[DFT-PBEsol] platinum aluminum tin oxide PtAl2SnO6 (R3): wavenumber of the lowest-lying optical phonon at the Brillouin zone centre (negative if imaginary) = -195.2 cm^-1
[PET-OMat-S (machine-learned potential)] ScNiGa (P-62m), -3% uniaxial strain along [1-100]: average volume per atom = 15.5 Å³ per atom
[PET-OMat-S (machine-learned potential)] intermetallic Nb6MoRu (Cmmm): average volume per atom = 17.4 Å³ per atom
[BEEF-vdW] Li2BeSiTe4 (Fmm2) (remark: doubtful: it includes the strain energy of another functional's geometry): ΔE relative to the I-4 configuration = 48.09 meV per atom
[vdW-DF2] WCrNi6 (Pmm2), -2% uniaxial strain along [010]: total magnetic moment per atom = 0.00 Bohr magnetons per atom
[DFT (LDA)] Hf2ZrVN4 (Pmmm), at 12 GPa: total magnetic moment per atom = 0.00 Bohr magnetons per atom
[PET-OMat-S (machine-learned potential)] Cd3Be2Se4Te (R3m), +2% uniaxial deformation along [0001]: average volume per atom = 26.0 Å³ per atom
[DFT-PBEsol] CaScSb2 (I4/mmm), +3.6% biaxial strain in the (001) plane: DOS within ~0.2 eV of E_F = 0.709 states/eV per atom, E_strained − E_unstrained = 18.77 meV per atom, mean biaxial stress (tension positive) = 2.913 GPa
[HISS] manganese aluminum boride MnAlB (C2/m), +3.6% biaxial strain in (001), no Poisson relaxation: calculated VBM–CBM gap = 0.77 eV
[r2SCAN+D3(BJ)] As2STe2 (P2/m): ρ_calc = 5.695 g/cm^3, mean NN distance = 2.630 angstrom, unit cell dimension a = 6.704 angstrom, unit cell dimension b = 3.915 angstrom, length of lattice vector c = 9.873 angstrom, lattice parameter β (conventional cell) = 100.4 deg
[rev-vdW-DF2] titanium telluride Ti3Te4 (R-3m): total magnetic moment per atom = 0.38 Bohr magnetons per atom
[DFT (LDA)] B2 CoGa (Pm-3m), at 5 GPa: DOS within ~0.2 eV of E_F = 0.684 states/eV per atom, mean Fermi velocity ⟨v_F⟩ = 2.749 10⁵ m/s